We ran LDA on AgHSe in Aem2 and found that its electron effective mass is 0.25 m_e.
When Cu2SbAsS8 in C2 is calculated with rVV10, the electron effective mass is 0.63 m_e.
We ran r²SCAN+D3(BJ) on LiAgGa2Te4 in I-42m (remark: doubtful) and found that its electron effective mass is 0.13 m_e.
When Sn2BeMgP2As2 in P1 is calculated with TASK (remark: doubtful), the electron effective mass is 0.25 m_e.
We ran PBEsol on Cu2NaKTe2 in P-3m1 and found that its electron effective mass is 0.10 m_e.
When LiRb2Cs3Sb2 in R-3m is calculated with N12, the electron effective mass is 0.13 m_e.
We ran PBEsol on AuRbCsAs in Ama2 (remark: doubtful) and found that its electron effective mass is 0.45 m_e.
When Mg2AsN3 in Cmc2_1 is calculated with PBEsol, the electron effective mass is 0.27 m_e.
When MgTeO4 in I-4 is calculated with PBEsol, the electron effective mass is 0.77 m_e.
We ran mBEEF on CaAgCsTe2 in I-4m2 and found that its electron effective mass is 0.25 m_e.
When K2H2S in I4/mmm is calculated with PBEsol, the electron effective mass is 0.55 m_e.
When Fr2Na3ICl4 in Cm is calculated with r2SCAN, the electron effective mass is 0.37 m_e.
When CaMgIn2I6 in Pm is calculated with LDA (remark: doubtful), the electron effective mass is 0.54 m_e.
We ran LDA on Al3As2Sb in Imm2 and found that its electron effective mass is 0.33 m_e.
We ran LDA on ZnMgO2 in R3m and found that its electron effective mass is 0.25 m_e.
We ran PBEsol on Zn3SeTe2 in P63mc and found that its electron effective mass is 0.09 m_e.
We ran LDA on AlScO3 in R3c and found that its electron effective mass is 2.69 m_e.
We ran r²SCAN+D3(BJ) on Sn2HfS6 in R-3 and found that its electron effective mass is 0.49 m_e.
We ran r2SCAN on Na2HOCl in P21/m and found that its electron effective mass is 0.44 m_e.
We ran HISS on Zn4SeTe3 in R3m and found that its electron effective mass is 0.16 m_e.
We ran TASK on Au2MgO4 in I4_1/a and found that its electron effective mass is 3.64 m_e.
We ran r2SCAN on Ir3Na3SeS5 in Cm (remark: doubtful) and found that its electron effective mass is 0.38 m_e.
We ran LDA on RbKCu2Se2 in P-3m1 and found that its electron effective mass is 0.10 m_e.
We ran rVV10 on AgCN in P6mm (remark: doubtful: it relaxed to a cell whose proportions differ from the given one's by over 8%) and found that its electron effective mass is 0.36 m_e.
When InScO3 in Pnma is calculated with PBEsol, the electron effective mass is 0.42 m_e.
We ran r²SCAN+D3(BJ) on GaAl2P3Ge3S3 in P31m and found that its electron effective mass is 0.48 m_e.
We ran PBEsol on ScInAl2N4 in P2/m (remark: doubtful) and found that its electron effective mass is 0.54 m_e.
When Ag2ScAlO4 in P-6m2 (2 + 2 superlattice) is calculated with PBEsol, the electron effective mass is 0.51 m_e.
We ran PBEsol on AgCuBa2O8 in P1 (remark: doubtful: it relaxed to a cell whose proportions differ from the given one's by over 8%) and found that its electron effective mass is 1.97 m_e.
When HfK2F4Cl2 in C2/m is calculated with PBEsol (remark: doubtful: two programs disagree under PBEsol), the electron effective mass is 2.99 m_e.
When Cd2HfSnO6 in R3 is calculated with r2SCAN, the electron effective mass is 0.29 m_e.
When TiCsO6Cl in P312 is calculated with PBEsol, the electron effective mass is 0.79 m_e.